DFT results

Q: What does HSE06 ΔSCF on r2SCAN+rVV10 geometries give for an F atom (bonded to Al of the surface) of intact adsorbed SF4 on amorphous Al2O3 surface at a coverage of 7.2 OH per nm² (areal coverage of 0.90 per square nanometer) (remark: its lab check passed, but had no case like this; one small patch, and a learned potential made the glass; the surface is metastable, as it has a lower form; partly dissociated, with a bond stretched by over 18%; at best metastable, as a reacted form is lower)?
A: The core-level F 1s binding energy (from the vacuum level of the adsorbate-free surface, calibrated to one measured line) is 690.60 eV.